Computed values

EAM (force field) gives FeCoPdNi (Pmmm) a bulk modulus of 155 GPa.

r²SCAN+D3(BJ) gives ZnCdS2 (P-4m2) a bulk modulus of 72 GPa.

PET-OMat-S (machine-learned potential) predicts that ordered Cd0.25Zn0.75Se0.5S0.25Te0.25 (Cmm2) has a bulk modulus of 51 GPa.

PET-OMat-S (machine-learned potential) predicts that ordered AgPTe2.5S0.5 (C2) (remark: doubtful: it relaxed to a cell whose proportions differ from the given one's by over 8%) has a bulk modulus of 22 GPa.

r²SCAN+D3(BJ) gives ordered Na0.75Li1.25Se (P-43m) a bulk modulus of 33 GPa.

PET-OMAD-S (machine-learned potential) gives AgCu2Sn (P2_1/m) a bulk modulus of 105 GPa.

rSCAN predicts that face-centered cubic Li has a bulk modulus of 13 GPa. As measured, Li (bcc, Im-3m) has a bulk modulus of 11.6 GPa (298 K).

r²SCAN gives cubic perovskite SrSnO3 a bulk modulus of 167 GPa.